Simulation summary

| Formula | Symmetry | Method | Calculated lowest direct bandgap [eV] |
|---|---|---|---|
| strontium aluminum tantalate (Sr₂AlTaO₆) | C2/m, No. 12 | HSE06 | 5.188 |